DFT results

[PBEsol] SnGeSi2O8 (Cmm2, No. 35), (001) biaxial strain, ε = -3%: me* = 0.33 m₀
[GLLB-SC] GaAlO3 (R3c, No. 161): me* = 0.37 m₀
[PBE+U] HfWO5 (Pmc21, No. 26) (remark: doubtful): me* = 0.93 m₀
[PBEsol] CdInGaO4 (R3m, No. 160), in the CdInAlO4 lattice: me* = 0.16 m₀